Simulation summary

gaseous Mg(EtCp), name: (ethylcyclopentadienyl)magnesium by ωB97M-V//ωB97X-D3(BJ) -> Mg 3s share of the extra electron's orbital in the relaxed anion 89 %, share of the extra electron's orbital in the relaxed anion that lies outside the free atoms' occupied shells 8 %, root-mean-square radius of the extra electron's orbital in the relaxed anion 2.3 Å